{"compound": "amorphous oxide with a metal composition of In:Ga:Zn = 3:2:1", "system": "Ga atom (bonded to 4 O; 3.58 Å from the defect) at an O vacancy (charge +2; the missing O was bonded to 2 In, 1 Ga and 1 Zn; nearest metals In at 2.3 Å, In at 2.3 Å, Ga at 2.3 Å, Zn at 2.4 Å and Ga at 3.6 Å)", "method": "DFT (r2SCAN)", "remark": "not checked against measurements; a learned potential made the glass; includes a lasting rearrangement of the glass; without the cell's charged background, about 0.2 eV higher per unit of positive charge; with the core hole its sign may differ", "initial-state ΔBE(Ga 1s) vs. the Ga mean in the defect-free film [eV]": 0.31, "initial-state Ga 1s core-level shift (CLS) from the same atom's binding energy in the pristine structure [eV]": 0.19}
{"compound": "amorphous oxide of Ga and Zn in the atomic ratio 2:1", "system": "Ga atom (bonded to 5 O; to 4 O without the defect; 3.88 Å from the defect) at interstitial H (charge -1; as a hydroxyl; nearest metals Ga at 2.5 Å, Zn at 2.5 Å, Zn at 2.5 Å, Zn at 2.6 Å and Ga at 2.7 Å)", "method": "DFT (r2SCAN)", "remark": "not checked against measurements; a learned potential made the glass; metals trap two of the electrons; includes a lasting rearrangement of the glass; without the cell's charged background, about 0.2 eV higher per unit of positive charge; with the core hole its sign may differ", "initial-state ΔBE(Ga 1s) vs. the Ga mean in the defect-free film [eV]": -0.06, "initial-state Ga 1s core-level shift (CLS) from the same atom's binding energy in the pristine structure [eV]": -0.02}